Computed values

Compound & System & Method & Remark & Result \\
\hline
unsupported ultrathin film of alpha-phase Al2O3 (corundum, R-3c) consisting of 6 cation layers parallel to (11-20) & indexed on a 4.8 × 4.8 × 13.0 Å cell, with 5 H2O taken up on each face per 36 Å² cell & r2SCAN+rVV10 & not checked against measurements & ⟨d_bond⟩ in cation layer 1 from the surface (both faces averaged) 1.886 Å; ⟨d_bond⟩ in cation layer 2 from the surface (both faces averaged) 1.898 Å; ⟨d_bond⟩ in cation layer 3 from the surface (both faces averaged) 1.898 Å \\
slab model of the tetragonal Hf0.5Zr0.5O2 (101) surface (P42/nmc, free-standing, 8 cation layers) & indexed on a 3.6 × 3.6 × 5.2 Å cell, Hf and Zr in alternate planes, in-plane lattice relaxed, with areas as cut, bare & r2SCAN+rVV10 & not checked against measurements & bond length averaged over cation layer 1 counting inward from the surface with the higher vacuum level E_vac 2.162 Å; bond length averaged over cation layer 2 counting inward from the surface with the higher vacuum level E_vac 2.151 Å; bond length averaged over cation layer 3 counting inward from the surface with the higher vacuum level E_vac 2.144 Å; bond length averaged over cation layer 4 counting inward from the surface with the higher vacuum level E_vac 2.139 Å; bond length averaged over cation layer 5 counting inward from the surface with the higher vacuum level E_vac 2.139 Å; bond length averaged over cation layer 6 counting inward from the surface with the higher vacuum level E_vac 2.144 Å \\
free-standing ZrO2 slab (parent phase: monoclinic P21/c, orientation: (100), cation layers: 6) & with 1 × (O replaced by 2 F) on each face per 28 Å² cell & r2SCAN+rVV10 & not checked against measurements & ⟨d_bond⟩ in cation layer 1 from the surface (both faces averaged) 2.085 Å; ⟨d_bond⟩ in cation layer 2 from the surface (both faces averaged) 2.142 Å; ⟨d_bond⟩ in cation layer 3 from the surface (both faces averaged) 2.143 Å \\
free-standing (100) slab of polar orthorhombic (Pca21) HfO2 with 6 cation layers & polar axis c, bare & r2SCAN+rVV10 & not checked against measurements & ⟨d_bond⟩ in cation layer 1 from the surface (both faces averaged) 2.046 Å; ⟨d_bond⟩ in cation layer 2 from the surface (both faces averaged) 2.108 Å; ⟨d_bond⟩ in cation layer 3 from the surface (both faces averaged) 2.121 Å \\
a free-standing (101) film of 4 cation layers cut from anatase (I41/amd) TiO2 & 2×1 cell, with 4 HF taken up on each face per 39 Å² cell & r2SCAN+rVV10 & not checked against measurements; some molecules are loosely bound and turn easily; sensitive to the arrangement of H & bond length averaged over cation layer 1 counting inward from the surface with the higher vacuum level E_vac 1.929 Å; bond length averaged over cation layer 2 counting inward from the surface with the higher vacuum level E_vac 1.945 Å; bond length averaged over cation layer 3 counting inward from the surface with the higher vacuum level E_vac 1.945 Å; bond length averaged over cation layer 4 counting inward from the surface with the higher vacuum level E_vac 1.932 Å \\